adsorbate-free Co(0001), surface Co atom (bonded to 9 Co, and to O of the adsorbate; 0.1 Å above the adsorbate-free surface's top heavy atom; one of 5 alike) beside the adsorbed product of the step MoO2Cl2 → MoOCl2* + O*, coverage 1.19 per nm² | RPBE ΔSCF on r2SCAN+rVV10 geometries (remark: its lab check passed, but had no case like this; its calibration, in a metal, may not carry over; the product may have lower forms; about the mean of a spin-split line) | BE(Co 2p3/2) relative to the Fermi edge with single-line experimental calibration: 778.32 eV
clean CoSi₂(111) surface with Si–Co–Si trilayer termination, surface Co atom (bonded to H and 7 Si; 0.6 Å below the adsorbate-free surface's top heavy atom) beside reacted SiH2(NEt2)2 (split into C8H21N2Si (on Co and Si) and H (on Co)), coverage 0.91 per nm² | r2SCAN ΔSCF on r2SCAN+rVV10 geometries (remark: its lab check passed, but had no case like this; its calibration, in a metal, may not carry over; other products may be lower) | BE(Co 2p3/2) relative to the Fermi edge with single-line experimental calibration: 778.56 eV